SrRhCoSi2 in I-4m2 | HISS | density of states within about 0.2 eV of the Fermi level 0.202 states/eV per atom
AuCu3-type UPb3 in #221, (111) slab, 10.9 Å thin film | PBEsol (remark: not the ground state; doubtful) | density of states within about 0.2 eV of the Fermi level 2.114 states/eV per atom | spin polarisation near the Fermi level 2.33 % | largest spin moment on one atom 2.510 μB
tetragonal Ga2Al in #123, (001) slab, 6.1 Å thin film | r²SCAN+D3(BJ) | density of states within about 0.2 eV of the Fermi level 0.403 states/eV per atom
trigonal In2GaNSb2 in #156 | MS1 | density of states within about 0.2 eV of the Fermi level 0.198 states/eV per atom
C40 TaSi2 in P6422 | LDA | density of states within about 0.2 eV of the Fermi level 0.330 states/eV per atom
orthorhombic IrPdSi2 in #26, (110) slab, 9.0 Å thin film | BEEF-vdW | density of states within about 0.2 eV of the Fermi level 0.410 states/eV per atom
rhombohedral NiB4 in #166, (11-20) slab, 7.2 Å thin film | r2SCAN | density of states within about 0.2 eV of the Fermi level 0.156 states/eV per atom
hexagonal Sr2Mg6Sn3 in #189, (10-10) slab, 14.9 Å thin film | r²SCAN+rVV10 | density of states within about 0.2 eV of the Fermi level 0.283 states/eV per atom
tetragonal FeZn in #123 | HSE06 | density of states within about 0.2 eV of the Fermi level 0.344 states/eV per atom | spin polarisation near the Fermi level -37.38 % | largest spin moment on one atom 3.117 μB
RuNbO4 in P-421m, (001) surface, 11.5 Å film | SCAN+rVV10 | density of states within about 0.2 eV of the Fermi level 0.354 states/eV per atom
tetragonal Zr3Al2 in #136, (100) slab, 3.8 Å thin film | r2SCAN | density of states within about 0.2 eV of the Fermi level 1.280 states/eV per atom
Pb8Te, (001) thin film, thickness ≈ 10 Å, Sr substituted for the outermost Pb | SG4 (remark: doubtful) | density of states within about 0.2 eV of the Fermi level 0.737 states/eV per atom
tetragonal BaSc2As2 in #139 | vdW-DF3-opt1 | density of states within about 0.2 eV of the Fermi level 0.999 states/eV per atom
trigonal Cs3Rb3Bi2 in #156 | N12 | density of states within about 0.2 eV of the Fermi level 0.641 states/eV per atom
CoTe in P4/nmm, sheet, 4 layers | LDA | density of states within about 0.2 eV of the Fermi level 0.974 states/eV per atom
rhombohedral SiTe in #166, 2D slab, 3-layer stack | HSE06 | density of states within about 0.2 eV of the Fermi level 0.100 states/eV per atom